First-principles data

According to r2SCAN, Fe2Ir3Zn (space group P4/mmm) (remark: metallic, and in good metals electrons carry most of the heat) has a bulk-to-shear modulus ratio of 2.33, a longitudinal acoustic velocity of 5.00 km/s, a transverse elastic wave velocity vt of 2.61 km/s, a mean sound velocity vm of 2.92 km/s, a Debye temperature θD of 365 K and a minimum lattice thermal conductivity of 1.0 W m⁻¹ K⁻¹.